First-principles data

Compound	Space group	Case	Functional	Work function [eV]
(10-11) Mg8LaSb6 surface	No. 148	13.3-Å-thick slab	DFT-r2SCAN	3.8
ScNi2B2C	I4/mmm	(100) surface, 8.4 Å film	r2SCAN+rVV10	4.5
PdNiCu4	-	slab cut parallel to the (110) plane, roughly 9 Å in thickness, outermost Cu sites occupied by Ag	DFT-r2SCAN	4.5
V2Al3	-	slab cut parallel to the (100) plane, film thickness ~9 Å, {310}-oriented with respect to the parent cubic axes	DFT-HSE06	3.9